RuO4 adsorbed on β-Si₃N₄(0001) (surface coverage per nm²: 6.0 Cl, 6.0 NH) (1.50 nm² supercell) was studied in r²SCAN+rVV10, where its d(O_ads–Cl_surf), shortest equals 3.18 Å and its net Bader charge on the adsorbed molecule equals -0.03 e.